DFT results

| crystal | symmetry | functional | density [g/cm³] | energy above competing phases [meV/atom] | cohesive energy [eV/atom] | experimental value |
|---|---|---|---|---|---|---|
| barium thorate | Pnma | r2SCAN meta-GGA | 7.58 | 10 | 6.93 | BaThO3 (phase not stated): density = 7.66 g/cm³ |